Computed values

At the r2SCAN+rVV10 level, a nanosheet of S8Sn2TiZr (remark: doubtful: it includes the strain energy of another functional's geometry) shows an energy of mixing from ZrSnS4 and TiSnS4 as such sheets of 3.779 meV/atom.

According to PBEsol, the neutral V_Si defect (site 1 of 5) in C6Si5Sn (P3m1) (48-atom supercell, referenced to the pure elements) has a formation energy of 7.3 eV.